Task: estimate the r2SCAN result for an In atom (bonded to 6 O; 2.56 Å from the defect) at interstitial H (charge -1; as a hydroxyl; nearest metals Zn at 2.2 Å, In at 2.6 Å, Ga at 2.6 Å, In at 2.7 Å and In at 2.8 Å) in amorphous InGaZnO4 (cooled at 3 K/ps) (remark: not checked against measurements; a learned potential made the glass; metals trap two of the electrons, and in HSE06 such forms are almost never as stable as charge +1; includes a lasting rearrangement of the glass; without the cell's charged background, about 0.2 eV higher per unit of positive charge; with the core hole its sign may differ).
Answer: initial-state In 1s binding energy relative to the average for indium in the defect-free film -0.36 eV and In 1s binding energy shift without final-state effects, relative to the same atom in the absence of the defect 0.03 eV

Task: estimate the r2SCAN result for an In atom (bonded to 6 O; 3.73 Å from the defect) at interstitial H (charge -1; as H on metal; nearest metals Ga at 1.7 Å, Zn at 1.7 Å, In at 3.0 Å, Ga at 3.0 Å and In at 3.2 Å) in amorphous In-Ga-Zn oxide (In:Ga:Zn = 2:2:1) (remark: not checked against measurements; a learned potential made the glass; usually not the lowest form at this charge; includes a lasting rearrangement of the glass; without the cell's charged background, about 0.2 eV higher per unit of positive charge; with the core hole its sign may differ).
Answer: initial-state In 1s binding energy relative to the average for indium in the defect-free film 0.20 eV and In 1s binding energy shift without final-state effects, relative to the same atom in the absence of the defect -0.31 eV

Task: estimate the r2SCAN result for an In atom (bonded to 6 O; 3.37 Å from the defect) at an O vacancy holding two H (charge 0; as two H on metals; the missing O was bonded to 2 In and 2 Zn; nearest metals Zn at 2.0 Å, In at 2.1 Å, In at 2.2 Å, Zn at 2.5 Å and Zn at 3.4 Å) in amorphous indium gallium zinc oxide with an atomic ratio of In:Ga:Zn = 2:1:1 (remark: not checked against measurements; a learned potential made the glass; with the core hole its sign may differ).
Answer: initial-state In 1s binding energy relative to the average for indium in the defect-free film -0.30 eV and In 1s binding energy shift without final-state effects, relative to the same atom in the absence of the defect 0.12 eV

Task: estimate the r2SCAN result for an In atom (bonded to 6 O; 3.97 Å from the defect) at interstitial H (charge +1; as a hydroxyl; nearest metals Zn at 2.4 Å, Zn at 2.5 Å, Ga at 2.6 Å, In at 2.7 Å and In at 2.8 Å) in amorphous indium gallium zinc oxide with an atomic ratio of In:Ga:Zn = 4:2:3 (remark: not checked against measurements; a learned potential made the glass; without the cell's charged background, about 0.2 eV higher per unit of positive charge; with the core hole its sign may differ).
Answer: initial-state In 1s binding energy relative to the average for indium in the defect-free film 0.10 eV and In 1s binding energy shift without final-state effects, relative to the same atom in the absence of the defect 0.04 eV

Task: estimate the r2SCAN result for an In atom (neighbours O at 2.06, 2.12, 2.15, 2.17 and 2.23 Å; nearest metal In at 3.16 Å; 3.5 Å from the defect) at interstitial H (charge +1; as a hydroxyl; nearest metals In at 2.6 Å, In at 2.6 Å, In at 2.7 Å, In at 3.2 Å and In at 3.5 Å) in amorphous indium gallium zinc oxide with an atomic ratio of In:Ga:Zn = 4:1:1 (remark: not checked against measurements; a learned potential made the glass; the structure isn't a minimum in HSE06; without the cell's charged background, about 0.2 eV higher per unit of positive charge; with the core hole its sign may differ).
Answer: initial-state In 1s binding energy relative to the average for indium in the defect-free film 0.14 eV and In 1s binding energy shift without final-state effects, relative to the same atom in the absence of the defect 0.28 eV

Q: What does r2SCAN give for an In atom (bonded to 4 O; to 5 O without the defect; 2.69 Å from the defect) at an O vacancy (charge +2; the missing O was bonded to 3 In and 1 Zn; nearest metals In at 2.3 Å, Zn at 2.5 Å, In at 2.7 Å, In at 3.2 Å and In at 3.3 Å) in non-crystalline In-Zn oxide of metal composition In:Zn = 1:2 (remark: not checked against measurements; a learned potential made the glass; without the cell's charged background, about 0.2 eV higher per unit of positive charge; with the core hole its sign may differ)?
A: The initial-state In 1s binding energy relative to the average for indium in the defect-free film is 0.05 eV and the In 1s binding energy shift without final-state effects, relative to the same atom in the absence of the defect is 0.27 eV.

Q: What does r2SCAN give for an In atom (bonded to 5 O; 3.60 Å from the defect) at an O vacancy holding one H (charge -1; as H on metal; the missing O was bonded to 3 In and 1 Zn; nearest metals In at 1.7 Å, Zn at 2.1 Å, In at 2.5 Å, In at 2.6 Å and In at 3.4 Å) in amorphous indium gallium zinc oxide with an atomic ratio of In:Ga:Zn = 5:1:3 (remark: not checked against measurements; a learned potential made the glass; it may ionize in a larger cell; metals trap two of the electrons, and in HSE06 such forms are almost never as stable as charge +1; without the cell's charged background, about 0.2 eV higher per unit of positive charge; with the core hole its sign may differ)?
A: The initial-state In 1s binding energy relative to the average for indium in the defect-free film is 0.03 eV and the In 1s binding energy shift without final-state effects, relative to the same atom in the absence of the defect is -0.06 eV.

Task: estimate the r2SCAN result for an In atom (neighbours O at 2.10, 2.14, 2.17, 2.19, 2.22 and 2.46 Å; nearest metal In at 3.15 Å; 2.83 Å from the defect) at interstitial H (charge +1; as a hydroxyl; nearest metals Ga at 2.5 Å, Ga at 2.6 Å, In at 2.7 Å, In at 2.8 Å and In at 2.9 Å) in non-crystalline In-Ga oxide of metal composition In:Ga = 2:1 (remark: not checked against measurements; a learned potential made the glass; without the cell's charged background, about 0.2 eV higher per unit of positive charge; with the core hole its sign may differ).
Answer: initial-state In 1s binding energy relative to the average for indium in the defect-free film 0.35 eV and In 1s binding energy shift without final-state effects, relative to the same atom in the absence of the defect 0.33 eV

Task: estimate the r2SCAN result for an In atom (bonded to 5 O; 2.71 Å from the defect) at interstitial H (charge -1; as a hydroxyl; nearest metals In at 2.7 Å, In at 2.7 Å, In at 2.9 Å, In at 3.0 Å and Ga at 3.0 Å) in amorphous In-Ga-Zn oxide (In:Ga:Zn = 3:1:1) (remark: not checked against measurements; a learned potential made the glass; metals trap two of the electrons, and in HSE06 such forms are almost never as stable as charge +1; without the cell's charged background, about 0.2 eV higher per unit of positive charge; with the core hole its sign may differ).
Answer: initial-state In 1s binding energy relative to the average for indium in the defect-free film 0.17 eV and In 1s binding energy shift without final-state effects, relative to the same atom in the absence of the defect 0.33 eV

Q: What does r2SCAN give for an In atom (neighbours O at 2.01, 2.14, 2.19 and 2.25 Å; H at 1.83 Å; nearest metal In at 3.22 Å; 1.83 Å from the defect) at an O vacancy holding one H (charge +1; as H on metal; the missing O was bonded to 3 In and 1 Zn; nearest metals In at 2.0 Å, Zn at 2.5 Å, In at 2.6 Å, In at 2.8 Å and In at 3.0 Å) in non-crystalline In-Zn oxide of metal composition In:Zn = 5:1 (remark: not checked against measurements; a learned potential made the glass; without the cell's charged background, about 0.2 eV higher per unit of positive charge; with the core hole its sign may differ)?
A: The initial-state In 1s binding energy relative to the average for indium in the defect-free film is 0.56 eV and the In 1s binding energy shift without final-state effects, relative to the same atom in the absence of the defect is 0.31 eV.

Task: estimate the r2SCAN result for an In atom (bonded to 6 O; 3.76 Å from the defect) at an O vacancy (charge +2; the missing O was bonded to 3 In; nearest metals In at 2.5 Å, In at 2.5 Å, In at 2.5 Å, In at 3.3 Å and Zn at 3.4 Å) in amorphous In-Ga-Zn oxide (In:Ga:Zn = 2:1:2) (remark: not checked against measurements; a learned potential made the glass; includes a lasting rearrangement of the glass; without the cell's charged background, about 0.2 eV higher per unit of positive charge; with the core hole its sign may differ).
Answer: initial-state In 1s binding energy relative to the average for indium in the defect-free film -0.18 eV and In 1s binding energy shift without final-state effects, relative to the same atom in the absence of the defect 0.00 eV

Q: What does r2SCAN give for an In atom (bonded to 5 O; to 6 O without the defect; 2.71 Å from the defect) at an O vacancy (charge +2; the missing O was bonded to 4 In; nearest metals In at 2.1 Å, In at 2.3 Å, In at 2.7 Å, In at 2.9 Å and In at 3.2 Å) in amorphous indium gallium zinc oxide with an atomic ratio of In:Ga:Zn = 10:1:1 (remark: not checked against measurements; a learned potential made the glass; without the cell's charged background, about 0.2 eV higher per unit of positive charge; with the core hole its sign may differ)?
A: The initial-state In 1s binding energy relative to the average for indium in the defect-free film is 0.04 eV and the In 1s binding energy shift without final-state effects, relative to the same atom in the absence of the defect is 0.09 eV.

Task: estimate the r2SCAN result for an In atom (bonded to 5 O; 2.49 Å from the defect) at an O vacancy holding two H (charge +2; as one H on metal and a hydroxyl; the missing O was bonded to 3 In; nearest metals In at 2.0 Å, In at 2.3 Å, In at 2.6 Å, In at 2.9 Å and In at 3.3 Å) in amorphous indium gallium zinc oxide with an atomic ratio of In:Ga:Zn = 5:1:6 (remark: not checked against measurements; a learned potential made the glass; without the cell's charged background, about 0.2 eV higher per unit of positive charge; with the core hole its sign may differ).
Answer: initial-state In 1s binding energy relative to the average for indium in the defect-free film 0.33 eV and In 1s binding energy shift without final-state effects, relative to the same atom in the absence of the defect 0.38 eV

Task: estimate the r2SCAN result for an In atom (bonded to 6 O; 3.36 Å from the defect) at interstitial H (charge -1; as a hydroxyl; nearest metals Zn at 2.3 Å, In at 2.5 Å, Ga at 2.6 Å, In at 2.8 Å and In at 3.4 Å) in amorphous indium gallium zinc oxide with an atomic ratio of In:Ga:Zn = 3:2:1 (remark: not checked against measurements; a learned potential made the glass; it may ionize in a larger cell; metals trap two of the electrons, and in HSE06 such forms are almost never as stable as charge +1; without the cell's charged background, about 0.2 eV higher per unit of positive charge; with the core hole its sign may differ).
Answer: initial-state In 1s binding energy relative to the average for indium in the defect-free film -0.41 eV and In 1s binding energy shift without final-state effects, relative to the same atom in the absence of the defect 0.06 eV

Task: estimate the r2SCAN result for an In atom (bonded to 5 O; 3.20 Å from the defect) at an O vacancy holding one H (charge +1; as H on metal; the missing O was bonded to 4 In; nearest metals In at 2.0 Å, In at 2.4 Å, In at 2.5 Å, In at 2.6 Å and In at 3.2 Å) in non-crystalline In-Ga oxide of metal composition In:Ga = 3:1 (remark: not checked against measurements; a learned potential made the glass; without the cell's charged background, about 0.2 eV higher per unit of positive charge; with the core hole its sign may differ).
Answer: initial-state In 1s binding energy relative to the average for indium in the defect-free film 0.04 eV and In 1s binding energy shift without final-state effects, relative to the same atom in the absence of the defect 0.00 eV

Task: estimate the r2SCAN result for an In atom (bonded to 5 O; to 6 O without the defect; 2.01 Å from the defect) at an O vacancy (charge 0; the missing O was bonded to 3 In; nearest metals In at 1.5 Å, In at 2.0 Å, In at 2.3 Å, In at 3.4 Å and In at 3.6 Å) in In2O3 (amorphous) (remark: not checked against measurements; a learned potential made the glass; it may ionize in a larger cell; with the core hole its sign may differ).
Answer: initial-state In 1s binding energy relative to the average for indium in the defect-free film 0.19 eV and In 1s binding energy shift without final-state effects, relative to the same atom in the absence of the defect 0.60 eV